1. ZrB2 [P6/mmm], Pd on Zr's site, rich limits set by the pure elements or spontaneous vacancies, ignoring other compounds: RPBE on r2SCAN geometries (remark: not checked against measurements; may not be converged with the cell's size) solution energy (Zr-rich, Pd from bulk Pd) 4.80 eV, solution energy (B-rich, Pd from bulk Pd) 1.81 eV
2. hydroxylated α-cristobalite SiO2(101) (single silanols, 4.9 OH/nm²), band of the Si-O stretch of OH bonded to Si (mixed with the bend of OH bonded to Si; motion of the slab's own bonds; the higher in wavenumber of 2 such; one mode per cell) at the reacting site after the step O-HfCl2(OH)* + H2O → O-HfCl(OH)2* + HCl (earlier: HfCl4 binds at O-H and loses Cl as HCl, then H2O replaces the grafted group's Cl with OH, releasing HCl), 1.6 nm² surface cell: r2SCAN+rVV10 (remark: the product may have lower forms) mean length of the stretching bonds 1.614 Å, Cartesian force constant between the bond's two atoms (along the bond) 28.0 eV/Å², share of the named motion in the band 40 %
3. alpha-TeO2 [P41212, no. 92], lead replacing tellurium: r²SCAN (remark: this charge state isn't settled) distance from the Pb atom to its nearest neighbour, O (charge -2) 2.31 Å, displacement of the Pb atom from the lattice site (charge -2) 0.40 Å
4. AlN, antisite aluminum on the nitrogen sublattice, total magnetic moment 3 μB for q = +1 and 2 μB for q = 0: r²SCAN mass-weighted displacement ΔQ between the charge states (+1/0) 2.12 amu^½ Å, largest displacement of an atom between the charge states (+1/0) 0.27 Å
5. bare (-111) surface of monoclinic HfO2, reaction SiH4 → SiH3* + H* (dissociative adsorption), cell area 1.31 nm²: r2SCAN+rVV10 Si-O distance at the transition state (a bond that the reaction forms) 1.66 Å, H-Hf distance at the transition state (a bond that the reaction forms) 1.90 Å, Si-H distance at the transition state (a bond that the reaction breaks) 2.22 Å, lower bound on the transition state's imaginary frequency 273 cm-1
6. second transition state in the aqueous cleavage of the Ge-O bond of Ge(OH)3-OSiH3 (a cluster model of SiGe's oxide) by F⁻, no further explicit waters, etchant at 1 mol/L, associative path; at this point: Ge-O breaks: B3LYP-D4/C-PCM Ge-O distance (bond to the leaving group) 2.772 Å, magnitude of the imaginary frequency 78 cm-1
7. amorphous In-Ga oxide (In:Ga = 1:5), Ga atom (bonded to 5 O; 3.98 Å from the defect) at interstitial H (charge +1; as a hydroxyl; nearest metals Ga at 2.4 Å, Ga at 2.5 Å, Ga at 2.9 Å, In at 3.0 Å and Ga at 3.1 Å): LAK on r2SCAN geometries (remark: such values missed their lab check; a learned potential made the glass; includes a lasting rearrangement of the glass) quadrupole coupling C_Q of ⁷¹Ga -16.4 MHz
8. amorphous Ga-Zn oxide (Ga:Zn = 1:1), O atom (bonded to 4 Zn; 3.63 Å from the defect) at interstitial H (charge -1; as a hydroxyl; nearest metals Zn at 2.5 Å, Zn at 2.6 Å, Zn at 3.0 Å, Ga at 3.0 Å and Zn at 3.2 Å): HSE06 on r2SCAN geometries (remark: such values missed their lab check; a learned potential made the glass; metals trap two of the electrons) quadrupole coupling C_Q of ¹⁷O 1.98 MHz
9. subsurface interstitial O under the Si-terminated PtSi(011) surface, axes b < a < c, 1.3 O atoms/nm², most stable site up to 2.37 Å deep: rev-vdW-DF2 (remark: this method missed its lab check on pure metals; metastable, as a structure with a displaced host atom lies lower) absorption energy (O taken from gaseous H2O minus H2, negative if exothermic) 1.15 eV
10. cubic BN (F-43m) with Se on 3.12% of the N sites (2.7×10²¹ cm⁻³), periodic array of neutral dopants, at the undoped r2SCAN lattice, no spin-orbit coupling: HSE06 on r2SCAN geometries (remark: not checked against measurements) Fermi level above the conduction band edge (undoped host with as many electrons in jellium) 0.790 eV
11. a Si vacancy near the interface of HfO2 on Si(001), 4.6 Å into the Si from interface 2, the lower (001) face of Si against HfO2, at a site bonded to 4 Si, Fermi level at the VBM of Si, against Si: r²SCAN (remark: one site in one model; the defect moves or rebonds away from this site; not converged with the cell's size; not checked against measurements) formation energy (charge -2) 4.80 eV
12. wurtzite GaN [P63mc], Li on Ga's site next to Si on Ga's site, charge 0, Cs symmetry, local vibrational mode: the 3rd highest of 11: r²SCAN (remark: may lie within the host's longitudinal optical band) isotope shift of the harmonic wavenumber (³⁰Si in place of ²⁸Si at the defect's Si) -5.5 cm-1